Simulation summary

Compound; Functional; Remark; Valence offset (film less substrate) [eV]; Conduction offset (film less substrate) [eV]
R-3c AlF3(01-12) on P41212 SiO2(001); r2SCAN+rVV10 with HSE06 band edges; -; -1.87; 1.32
cubic SrO(100)/cubic BN(100) heterointerface; r2SCAN+rVV10 with HSE06 band edges; -; -3.17; -4.19
P-31m CaSb2O6(11-20) on P312 SrGeTeO6(0001); r2SCAN+rVV10 with HSE06 band edges; -; -3.22; -3.66
cubic MgSe(100)/rhombohedral RbTmS2(10-11) heterointerface; r2SCAN+rVV10 with HSE06 band edges; 4f levels left out; 0.869; 0.224
tetragonal ZnF2(101)/tetragonal MgF2(101) heterointerface, fit 3; r2SCAN+rVV10 with HSE06 band edges; -; 0.763; -2.71
C2/c BiO2(11-1) on R-3m AgInO2(01-12); r2SCAN+rVV10 with HSE06 band edges; -; -0.562; 0.129
trigonal Mg3Sb2(0001)/cubic InSb(111)B heterointerface, fit 2; r2SCAN+rVV10 with HSE06 band edges; -; -0.903; -0.474
P4/nmm BaHfN2(001) on P-3m1 BaMg2Bi2(0001); r2SCAN+rVV10 with HSE06 band edges; -; -1.96; -0.386
cubic NaBr(100)/cubic SnF3(100) heterointerface; r2SCAN+rVV10 with HSE06 band edges; -; 0.937; 2.30
cubic KBr(110)/tetragonal HgCdTe2(100) [zincblende (110)] heterointerface, fit 2; r2SCAN+rVV10 with HSE06 band edges; -; -2.67; 2.42
P42/mnm MgSb2O6(100) on P42/mnm ZnF2(100); r2SCAN+rVV10 with HSE06 band edges; -; 1.32; -1.57
tetragonal Sr3SiO5(110)/hexagonal ZnO(10-10) heterointerface; r2SCAN+rVV10 with HSE06 band edges; -; 0.683; 3.77
Pna21 BeSiN2(010) on R-3m B(01-12); r2SCAN+rVV10 with HSE06 band edges; -; -3.58; 0.866
tetragonal Ba2SnO4(001)/orthorhombic BaZnF4(010) heterointerface; r2SCAN+rVV10 with HSE06 band edges; -; 3.00; 0.260
hexagonal InN(10-10)/hexagonal YCuO2(10-10) heterointerface; r2SCAN+rVV10 with HSE06 band edges; -; -0.335; -3.58
monoclinic GdNbO4(010)/monoclinic Y2MoO6(010) heterointerface; r2SCAN+rVV10 with HSE06 band edges; 4f levels left out; -0.502; 1.35